When a neutral cadmium vacancy in tetragonal Cd$_4$OF$_6$ (P4$_2$/nmc, no. 137) (44-atom cell) is calculated with r2SCAN+D3(BJ), the net spin moment of the cell is 2 μB and the largest spin moment on one atom is 0.899 μB.
When a cadmium dopant on a silver site in tetragonal Ag$_2$HgO$_4$ (I4$_1$/a, no. 88) (1 in 8) is calculated with OFR2, the net spin moment of the cell is 0.999 μB and the largest spin moment on one atom is 0.169 μB.
When a cadmium dopant on an indium site in rhombohedral ScZn$_3$InO$_6$ (R3m, no. 160) (1 in 4) is calculated with GGA-PBEsol (remark: doubtful: the moment doesn't fit the electron count, so bands are partly filled on this k-mesh), the net spin moment of the cell is 0.872 μB and the largest spin moment on one atom is 0.116 μB.
We ran rVV10 on a neutral tellurium vacancy (site 1 of 4) in trigonal TiMo$_2$Se$_2$Te$_4$ (P3m1, no. 156) (36-atom cell) (remark: doubtful) and found that its net spin moment of the cell is 0.249 μB and its largest spin moment on one atom is 0.104 μB.
We ran r2SCAN+rVV10 on a copper dopant on a gallium site (site 2 of 2) in beta-digallium triselenide (Cc, no. 9) (1 in 12) (remark: doubtful) and found that its net spin moment of the cell is 0.111 μB and its largest spin moment on one atom is 0.110 μB.
When a neutral strontium vacancy (site 1 of 2) in rhombohedral SrBiO$_3$ (R3, no. 146) (30-atom cell) is calculated with GGA-PBEsol (remark: doubtful), the net spin moment of the cell is 0.251 μB and the largest spin moment on one atom is 0.042 μB.
When a lead dopant on an indium site (next to 1 As and 3 P) in trigonal In$_2$Ga$_4$PAs$_5$ (P3m1, no. 156) (1 in 8) is calculated with PBEsol+D3 (remark: doubtful: the moment doesn't fit the electron count, so bands are partly filled on this k-mesh), the net spin moment of the cell is 0.511 μB and the largest spin moment on one atom is 0.091 μB.
When an indium dopant on a cadmium site (next to 3 S and 1 Se) in rhombohedral Cd$_6$S$_4$SeTe (R3, no. 146) (1 in 12) is calculated with HSE06 hybrid DFT (remark: doubtful), the net spin moment of the cell is 0.500 μB and the largest spin moment on one atom is 0.165 μB.
When a neutral antimony vacancy in triclinic AuSbS$_2$ (P$\bar{1}$, no. 2) (32-atom cell) is calculated with r2SCAN+D3(BJ), the net spin moment of the cell is 1 μB and the largest spin moment on one atom is 0.231 μB.
When a zinc dopant on an aluminum site in orthorhombic AgAlSSe (I2$_1$2$_1$2$_1$, no. 24) (1 in 8) is calculated with GGA-PBEsol (remark: doubtful), the net spin moment of the cell is 0.419 μB and the largest spin moment on one atom is 0.057 μB.
We ran AM05 on a lead dopant on an indium site (site 1 of 2) in monoclinic indium orthovanadate (C2/m, no. 12) (1 in 4) and found that its net spin moment of the cell is 1 μB and its largest spin moment on one atom is 0.135 μB.
When an antimony dopant on a tellurium site in orthorhombic Zn$_4$Se$_3$Te (Pmm2, no. 25) (1 in 4) is calculated with PBE0 (remark: doubtful), the net spin moment of the cell is 0.500 μB and the largest spin moment on one atom is 0.178 μB.
When a neutral oxygen vacancy (next to 1 Bi, 1 In and 1 Ir) in orthorhombic IrIn$_2$BiO$_8$ (Cmmm, no. 65) (24-atom cell) is calculated with r2SCAN meta-GGA (remark: not the ground state), the net spin moment of the cell is 4 μB and the largest spin moment on one atom is 0.932 μB.
When Si substituting for P in Rb4CdP2 (R-3m) (1 in 8) is calculated with DD-RSH-CAM, the net spin moment of the cell is 1 μB and the largest spin moment on one atom is 0.199 μB.
When a cesium dopant on a barium site (site 1 of 2) in rhombohedral KBa$_2$TlI$_6$ (R3, no. 146) (1 in 8) is calculated with DFT-LDA (remark: doubtful: the moment doesn't fit the electron count, so bands are partly filled on this k-mesh), the net spin moment of the cell is 0.788 μB and the largest spin moment on one atom is 0.117 μB.
When an iron dopant on a calcium site in cubic monocalcium silicate perovskite (1 in 8) is calculated with HSE06 hybrid DFT, the net spin moment of the cell is 4 μB and the largest spin moment on one atom is 3.733 μB.
We ran HSE03 on a neutral silver monovacancy (site 1 of 2) in tetragonal Ag2MnAlS4 (I-4, tetragonal) (32 atoms/cell) and found that its net spin moment of the cell is 15 μB and its largest spin moment on one atom is 4.234 μB.
When the neutral fluorine interstitial in rhombohedral cadmium metastannate (CdSnO$_3$) (R3c, no. 161) (40-atom cell) is calculated with DFT-LDA, the net spin moment of the cell is 1 μB and the largest spin moment on one atom is 0.545 μB.
We ran r2SCAN+rVV10 on a selenium dopant on a nitrogen site (2-fold site) in orthorhombic CaN$_6$ (Fddd, no. 70) (1 in 36) and found that its net spin moment of the cell is 1 μB and its largest spin moment on one atom is 0.313 μB.
We ran SCAN+rVV10 on Pb substituting for Ag in CsAgO (I4/mmm) (1 in 12) and found that its net spin moment of the cell is 1 μB and its largest spin moment on one atom is 0.211 μB.
We ran r2SCAN+rVV10 on H substituting for O (next to 1 Fe and 1 Hf) in PbFe2HfO6 (Amm2) (5.56% H) (remark: not the ground state; doubtful: it relaxed to a cell whose proportions differ from the given one's by over 8%) and found that its net spin moment of the cell is 29 μB and its largest spin moment on one atom is 3.824 μB.
We ran r2SCAN meta-GGA on a phosphorus dopant on an oxygen site (site 1 of 3) in monoclinic caesium carbonate (Cs$_2$CO$_3$) (P2$_1$/c, no. 14) (1 in 12) and found that its net spin moment of the cell is 1 μB and its largest spin moment on one atom is 0.196 μB.
When a neutral Nb vacancy in BaNb2O6 (C2/m) (27-atom cell) is calculated with r2SCAN+D3(BJ), the net spin moment of the cell is 3 μB and the largest spin moment on one atom is 0.668 μB.
When an arsenic dopant on an oxygen site in cubic Ba$_4$O$_3$ (P$\bar{4}$3m, no. 215) (1 in 12) is calculated with r2SCAN meta-GGA, the net spin moment of the cell is 1 μB and the largest spin moment on one atom is 0.023 μB.